thermal ALD of W on W(110) from WCl6, then HI, then H2, doses: 10 Pa for 2 s then 100 Pa for 10 s then 100 Pa for 10 s, with 5 s purges by a mean-field microkinetic model on optB88-vdW//rev-vdW-DF2 (worse than guessing on published processes) (remark: this model missed its lab check; self-limited growth) → net W gain per ALD cycle at a substrate temperature of 300 °C 0.46 atoms/nm², net W gain per ALD cycle at a substrate temperature of 400 °C 0.76 atoms/nm²